Computed values

formula	case	theory	remark	shortest distance from the molecule's N to the surface's Hf [Å]	shortest distance from the molecule's H to the surface's F [Å]	elongation of the molecule's most stretched N-C bond on adsorption [%]	net Bader charge of the adsorbed molecule [e]
F-terminated amorphous HfO₂ (6.7 F nm⁻²)	aniline adsorbed, 1.19 nm² cell	r2SCAN+rVV10	includes a rearrangement of the surface; one patch of a glass that a learned potential made; the slab has a lower form	2.37	1.97	4	0.12